DFT results

formula & space group & theory & calculated bandgap [eV] \\
\hline
LaGeS$_{3}$ & P2$_{1}$/c & r²SCANh & 2.93 \\